DFT results

At the r2SCAN+rVV10 level, Mg4PdTl [I422] shows a V/N of 20.9 A^3/atom. According to Hartree-Fock, In4SiGe3P4 [Cm] has a V/N of 25.5 A^3/atom.